crystal; space group; method; volume [Å³/atom]
HfNbMo2; P4/mmm; PET-OMAD-S (machine-learned potential); 17
Ti6InGe; P-6m2; LDA; 16
Ti8Zn3Pt; C2/m; SOGGA; 16
CuHg2InTe4; I-42m; PBEsol; 32